Calculated properties

| crystal | space group | case | theory | remark | result |
|---|---|---|---|---|---|
| Mo1 Rh1 Ta1 Ti1 | #216 | substitutional Fe on the Mo site, 1 in 8 | HSE06 | doubtful | net spin moment of the cell 1.86 μB; largest spin moment on one atom 2.526 μB |
| ScAlO3 perovskite | - | substitutional Sn on the Sc site, 1 in 8 | r2SCAN | - | net spin moment of the cell 1 μB; largest spin moment on one atom 0.224 μB |
| O8 Si1 Ti1 Zr2 | #35 | substitutional Nb on the Zr site (site 1 of 2), 1 in 8 | TM | - | net spin moment of the cell 0.999 μB; largest spin moment on one atom 0.550 μB |
| scheelite-type LuVO4 | #88 | substitutional Cd on the vanadium site, 1 in 4 | r2SCAN+rVV10 | - | net spin moment of the cell 3 μB; largest spin moment on one atom 0.695 μB |
| Br1 Cl3 Cs2 Sn1 | #107 | substitutional Ga on the Sn site, 1 in 5 | r2SCANh | - | net spin moment of the cell 1 μB; largest spin moment on one atom 0.394 μB |
| Al1 Cr1 | #227 | substitutional Mn on the Cr site, 1 in 16 | HSE06 | doubtful | net spin moment of the cell 0.250 μB; largest spin moment on one atom 3.804 μB |
| thortveitite-type Sc2Si2O7 | - | substitutional Li on the Si site, 1 in 6 | rSCAN | - | net spin moment of the cell 3 μB; largest spin moment on one atom 0.622 μB |
| Bi2 Ge3 O9 | #176 | substitutional Ir on the Ge site, 1 in 6 | LDA | - | net spin moment of the cell 0.999 μB; largest spin moment on one atom 0.531 μB |
| HCrO2 | Pc | Mn substituting for Cr, 1 in 12 | LDA | - | net spin moment of the cell 0.998 μB; largest spin moment on one atom 3.352 μB |
| Cd5 Se6 Te2 Zn3 | #160 | substitutional Cu on the Zn site (site 1 of 3), 1 in 9 | r2SCAN+D3(BJ)-ATM | doubtful: the moment doesn't fit the electron count, so bands are partly filled on this k-mesh | net spin moment of the cell 0.555 μB; largest spin moment on one atom 0.115 μB |
| gamma-Ti3O5 | - | substitutional Cr on the Ti site (site 2 of 2), 1 in 12 | HSE06 | - | net spin moment of the cell 0.000 μB; largest spin moment on one atom 2.569 μB |
| Mg2CdZn2O5 | Imm2 | Mn substituting for Zn (site 1 of 2), 1 in 10 | PBEsol | - | net spin moment of the cell 4.905 μB; largest spin moment on one atom 3.860 μB |
| Ag3 Rb1 Te2 | #2 | substitutional Co on the Ag site (next to 7 Ag and 3 Te), 1 in 18 | PBEsol | - | net spin moment of the cell 2 μB; largest spin moment on one atom 1.625 μB |
| Ce1 Ga6 Pd1 | #123 | substitutional Ge on the Ga site (next to 5 Ga), 1 in 24 | r2SCAN | doubtful: the cells may be in different spin or electronic states, so their differences needn't come from the stated change | net spin moment of the cell 3.946 μB |
| n = 2 Ruddlesden–Popper Sr3Ti2O7 | - | substitutional Mn on the Ti site, 1 in 8 | r2SCAN | - | net spin moment of the cell 3 μB; largest spin moment on one atom 2.593 μB |
| wurtzite-derived Mg2PN3 | - | substitutional Se on the P site, 1 in 6 | TM | - | net spin moment of the cell 0.999 μB; largest spin moment on one atom 0.327 μB |